ZnTiF6 (Fm-3m), neutral Zn vacancy, 32-atom cell / r2SCAN / net spin magnetic moment per cell: 2 μ_B / maximum atom-resolved spin moment: 0.196 μ_B
mercury chromite (I4_1/amd), neutral H interstitial (H_i), simulation box of 28 atoms / HSE06 (remark: doubtful) / net spin magnetic moment per cell: 0.250 μ_B / maximum atom-resolved spin moment: 2.944 μ_B
Ba5Ta4O15 (P-3m1), Ge substituting for O (site 3 of 3), 1 in 15 / PBEsol (remark: doubtful: the moment doesn't fit the electron count, so bands are partly filled on this k-mesh) / net spin magnetic moment per cell: 0.875 μ_B / maximum atom-resolved spin moment: 0.290 μ_B
ordered Ga0.75Al0.25As0.5Sb0.5 (P1), neutral H interstitial (H_i), simulation box of 32 atoms / r2SCAN+D4 (remark: doubtful: the moment doesn't fit the electron count, so bands are partly filled on this k-mesh) / net spin magnetic moment per cell: 0.667 μ_B / maximum atom-resolved spin moment: 0.049 μ_B